## hexagonal NbPdGe [P6₃mc]
PBEsol results
in-plane ρ_0 × λ (⊥ c): 21.37 10⁻¹⁶ Ω m²
product of resistivity and electron mean free path along the c direction: 13.17 10⁻¹⁶ Ω m²
Poisson's ratio from the Hill-averaged bulk and shear moduli: 0.348
longitudinal sound velocity v_l (polycrystalline): 5.212 km/s
v_t (polycrystal): 2.519 km/s
Debye temperature Θ_D from the average sound velocity: 337.0 K

## tetragonal VNb [P4/nmm]
PBEsol results
in-plane ρ_0 × λ (⊥ c): 4.319 10⁻¹⁶ Ω m²
product of resistivity and electron mean free path along the c direction: 4.956 10⁻¹⁶ Ω m²

## CaPdCuP2 [I-4m2]
PBEsol results
in-plane ρ_0 × λ (⊥ c): 18.95 10⁻¹⁶ Ω m²
product of resistivity and electron mean free path along the c direction: 17.29 10⁻¹⁶ Ω m²
Poisson's ratio from the Hill-averaged bulk and shear moduli: 0.294
longitudinal sound velocity v_l (polycrystalline): 5.748 km/s
v_t (polycrystal): 3.106 km/s
Debye temperature Θ_D from the average sound velocity: 412.6 K

## rhombohedral BaPd₂Au [R-3m]
r2SCAN results
in-plane ρ_0 × λ (⊥ c): 12.14 10⁻¹⁶ Ω m²
product of resistivity and electron mean free path along the c direction: 62.57 10⁻¹⁶ Ω m²